Simulation summary

LAK gives Al₄BSb₅ (I4̄m2, no. 119) a calculated direct band gap of 0.603 eV.
B1WC predicts that C₂H₅O₃Re (P2₁/c, no. 14) (at a pressure of 4.5 GPa) has a calculated direct band gap of 4.751 eV.
sX-LDA predicts that CuGa₂PS₂ (I4̄m2, no. 119) (+4.5% strain applied along the [001] axis) has a calculated direct band gap of 1.559 eV.
HSE06+D3(BJ) predicts that C10H6As4S4 (Fmmm) has a calculated direct band gap of 0.540 eV.
r2SCANh gives LuScTa₂O₈ (P2, no. 3) a calculated direct band gap of 5.528 eV.
AK13 gives CS₂ (P4₂/mnm, no. 136) (at a pressure of 1.5 GPa) a calculated direct band gap of 3.106 eV.
r2SCAN+D3(BJ) gives C2H6Mg (P21/c) a calculated direct band gap of 4.117 eV.
r2SCANh gives gahnite (ZnAl₂O₄) (ε_biax = +2.4% in the (111) plane) a calculated direct band gap of 5.185 eV.
LDA predicts that C9H8ClNO3 (P-1) (at 1.5 GPa) has a calculated direct band gap of 3.109 eV.
BLYP predicts that ScAl2Ga2N5 (I-4m2) has a calculated direct band gap of 2.728 eV.
LAK predicts that hexagonal InGaO3 (P63/mmc) (+2.25% shear strain between [1-100] and [0001]) has a calculated direct band gap of 2.760 eV. In the lab, unstrained InGaO3 (β-Ga2O3 type, C2/m) shows a band gap of 3.3 eV (approximate).
LMBJ gives cubic perovskite CaSnO₃ (Pm3̄m, no. 221) a calculated direct band gap of 4.878 eV.
HSE predicts that K₂CaI₄ (I4/mmm, no. 139) has a calculated direct band gap of 4.551 eV.
HSE gives BaMgTe₂ (P4/mmm, no. 123) a calculated direct band gap of 0.664 eV and an orientationally averaged effective hole mass (harmonic average) of 0.248 m0.
HLE17 predicts that HfTiZr2Se8 (C2) has a calculated direct band gap of 0.543 eV.
OFR2 gives TlRbLa₂O₄ (P6̄m2, no. 187) (fixed CsRbLa₂O₄ cell) a calculated direct band gap of 2.126 eV.